formula & case & theory & remark & result \\
\hline
amorphous HfO$_2$ surface bearing 6.7 OH groups per nm² & reaction [C4H10O3Si]H* + Hf(NMe2)4 → [C4H10O3Si]Hf(NMe2)3* + HNMe2 (Hf(NMe2)4 = tetrakis(dimethylamido)hafnium) at a full inhibitor layer of butyltrihydroxysilane (bound by Si(nBu)(OH)3 + OH* → SiC4H11O3* + H2O; 4.2 per nm²), less one molecule per cell,, surface cell area 1.19 nm², p = 10 Pa & transition-state theory on HSE06-D3(BJ)//r²SCAN+rVV10 & not checked against measurements; one patch of a glass that a learned potential made; the reference layer relaxed to a lower form; with estimated vibrations & Arrhenius activation energy of the reaction from the adsorbed state (250 °C) 0.14 eV; log10 of the rate constant of the reaction from the adsorbed state in s⁻¹ (250 °C) 9.0; log10 of the reverse rate constant in s⁻¹ (250 °C) 7.3; log10 of the reaction probability per collision (250 °C) -1.8 \\
wurtzite CoO(0001) with 5.7 bridging OH per nm² (a model of cobalt's native oxide) & reaction HfCl4 → HfCl3* + Cl* at a full inhibitor layer of (dimethylamino)trimethylsilane (bound by SiMe3(NMe2) + H* → SiC3H9* + C2H7N; 2.8 per nm²), 1.40 nm² cell & r²SCAN+rVV10 & not checked against measurements; a product has no bond to the surface, and might desorb; a surface atom is drawn up, over an unknown barrier & reaction energy (from the separated reactants to the adsorbed products) -0.29 eV \\
bare W(110) & H2 adsorbed on a full inhibitor layer of 1,3-dimethylimidazol-2-ylidene (bound by IMe → C5H7N2* + ½ H2; 3.4 per nm²), 1.48 nm² cell & optB88-vdW//r²SCAN+rVV10 & r2SCAN+rVV10 missed its lab check on layers' densities and losses & molecular adsorption energy (negative if bound) -0.06 eV \\
bare Ru(0001) slab & reaction CCTBA → C12H9Co2O6* + H* (by C-H scission; CCTBA = dicobalt hexacarbonyl tert-butylacetylene) at a full inhibitor layer of butanethiol (bound by BuSH → C4H9S* + ½ H2; 5.7 per nm²), surface cell area 1.57 nm², p = 10 Pa & transition-state theory on optB88-vdW//r²SCAN+rVV10 & not checked against measurements; a surface atom is drawn up, over an unknown barrier; from a constrained structure, not a true saddle; with estimated vibrations & log10 of the rate constant of the reaction from the adsorbed state in s⁻¹ (250 °C) -49.4 \\
O-terminated TiN(111) with 1 ML O on the sites of the next N layer and H on 1/3 of the O atoms & (1-ethyl-1,4-cyclohexadiene)(ethylbenzene)ruthenium adsorbed, lateral cell area: 0.93 nm² & r²SCAN+rVV10 & not checked against measurements; crowded by its periodic images & molecular adsorption energy (negative if bound) -1.40 eV \\
α-cristobalite SiO2(101) with 4.9 Cl per nm² & bis(ethylbenzene)molybdenum adsorbed, 1.63 nm² cell & transition-state theory on ωB97M-V//r²SCAN+rVV10 & not checked against measurements & Arrhenius activation energy of molecular desorption (250 °C) 0.65 eV; log10 of the rate constant of molecular desorption in s⁻¹ (150 °C) 10.3; log10 of the rate constant of molecular desorption in s⁻¹ (250 °C) 11.8; log10 of the rate constant of molecular desorption in s⁻¹ (350 °C) 12.8 \\
bare Cu(111) & reaction Mn(iPr-amd)2 → C16H33MnN4* + H* (by C-H scission; Mn(iPr-amd)2 = bis(N,N'-diisopropylacetamidinato)manganese), 1.48 nm² cell, gas at 10 Pa & transition-state theory on r²SCAN+rVV10 & this method missed its lab check on sticking probabilities; crowded by its periodic images; with estimated vibrations & log10 of the reverse rate constant in s⁻¹ (250 °C) 7.9; log10 of the reaction probability per collision (250 °C) 0.0 \\
OH-terminated a-WO$_3$ (4.1 OH/nm²) as a model for tungsten native oxide & reaction [C2H3O2]* + MoCl5 → Cl* + [C2H3O2]MoCl4 at a full inhibitor layer of acetic acid (bound by AcOH + OH* → C2H3O2* + H2O; 3.4 per nm²), lateral cell area: 1.46 nm² & HSE06-D3(BJ)//r²SCAN+rVV10 & not checked against measurements; one patch of a glass that a learned potential made & reaction energy (from the separated reactants to the adsorbed products) -0.84 eV; reaction energy (from the separated reactants to the separated products) -0.05 eV \\
Ru(0001) surface covered by disordered RuO$_2$ with 3.8 OH/nm² (Ru native-oxide model) & 3-hexyne adsorbed, lateral cell area: 1.57 nm² & transition-state theory on optB88-vdW//r²SCAN+rVV10 & not checked against measurements; its electronic state is in doubt; one patch of a glass that a learned potential made & Arrhenius activation energy of molecular desorption (250 °C) 1.14 eV; log10 of the rate constant of molecular desorption in s⁻¹ (150 °C) 5.3; log10 of the rate constant of molecular desorption in s⁻¹ (250 °C) 7.9; log10 of the rate constant of molecular desorption in s⁻¹ (350 °C) 9.7; log10 of the rate constant of molecular desorption in s⁻¹ (450 °C) 10.9 \\
β-Si$_3$N$_4$(0001) terminated with 6.0 Cl/nm² and 6.0 NH/nm² & reaction N-H* + HfCp(NMe2)3 → N-Hf(C5H5)(NMe2)2* + HNMe2 (HfCp(NMe2)3 = (cyclopentadienyl)tris(dimethylamido)hafnium), lateral cell area: 1.50 nm² & ωB97M-V//r²SCAN+rVV10 & r2SCAN+rVV10 missed its lab check on barriers; a higher saddle may lie on the way; an unconfirmed saddle & activation barrier (from the adsorbed state) 3.37 eV; transition-state energy (relative to the separated reactants) 2.64 eV \\
bare Mo(110) slab & MoO2Cl2 adsorbed on a full inhibitor layer of 1-octanethiol (bound by OctSH → C8H17S* + ½ H2; 5.9 per nm²), less one molecule per cell,, lateral cell area: 1.54 nm² & transition-state theory on rev-vdW-DF2//r²SCAN+rVV10 & not checked against measurements; it binds more strongly between the inhibitors; the adsorbed precursor has a lower state, perhaps behind a barrier; the reference layer relaxed to a lower form; with estimated vibrations & Arrhenius activation energy of molecular desorption (400 °C) 0.46 eV; log10 of the rate constant of molecular desorption in s⁻¹ (250 °C) 11.9; log10 of the rate constant of molecular desorption in s⁻¹ (400 °C) 13.0 \\